DFT-HSE06 run on NaSr2Ti3ON5 (P4/nmm) finished: calculated least direct gap = 1.77 eV
DFT-r2SCAN run on Ga18Mg11S36 (P1) finished: density = 2.93 g/cm³, energy above competing phases = 51 meV/atom, cohesive energy = 3.78 eV/atom
DFT-r2SCAN run on Hf2TaW3 (P63/mmc), (11-20) surface finished: work function = 3.87 eV
DFT-r2SCAN run on Ir5Al6Zn6BiO24 (P-3m1) finished: density = 7.74 g/cm³, energy above competing phases = 174 meV/atom, cohesive energy = 5.09 eV/atom
B3LYP run on Al16InCu15Te16S16 (P1), NSP calculation finished: density = 4.33 g/cm³
DFT-r2SCAN run on H3P5O9 (P-1) finished: formation energy = -1.63 eV/atom
DFT-r2SCAN run on Tl2LaCa (Fm-3m) finished: magnetic moment = 0.00 μB/atom
r2SCANh run on W3HfNiO12 (R-3) finished: formation energy = -2.44 eV/atom
DFT-HSE06 run on V2Cr2Tl3KF12 (P-4m2) finished: calculated band gap = 2.31 eV
DFT-r2SCAN run on AlBeEr (P63mc) finished: volume = 18.4 Å³/atom
DFT-r2SCAN run on V2Ti2O9 (C2/m) finished: shear modulus = 28 GPa, Young's modulus = 71 GPa
r2SCAN+D4 run on CaY14HfON15 (P4/mmm) finished: formation energy = -2.10 eV/atom
r2SCAN+rVV10 run on KDyTe2 (R-3m) finished: density = 5.46 g/cm³, energy above competing phases = -158 meV/atom
r2SCAN+rVV10 run on Cu2La4O (I4/mmm) finished: magnetic moment = 0.00 μB/atom
r2SCAN+rVV10 run on Rh5CuIn6 (Pmmn), (213) surface finished: work function = 4.70 eV
DFT-HSE06 run on Al6MgLu4O16 (C2/m) finished: calculated least direct gap = 5.61 eV
DFT-HSE06 run on ReNaN2 (P-6m2) finished: calculated least direct gap = 2.64 eV, calculated band gap with spin-orbit coupling = 0.66 eV
r2SCAN+rVV10 run on La4C9 (R3c) finished: bulk modulus = 101 GPa
RPA on RPBE's orbitals, for r2SCAN+rVV10's lowest face run on Al3Ti5N3 (P3m1) finished: surface energy by the RPA = 1.15 J/m²
DFT-r2SCAN run on AuY4S2 (Cmcm) finished: magnetic moment = 0.00 μB/atom
DFT-HSE06 run on InSiO6As (C2) finished: magnetic moment = 0.00 μB/atom
DFT-HSE06 run on Bi4TeSe4S (R-3m) finished: calculated least direct gap = 0.76 eV
DFT-r2SCAN run on CuNi5Ge3 (10-10) surface (P63/mcm), NSP calculation finished: surface energy = 1.28 J/m2
rev-vdW-DF2 run on Cu4Ba3 (R-3m) finished: magnetic moment = 0.00 μB/atom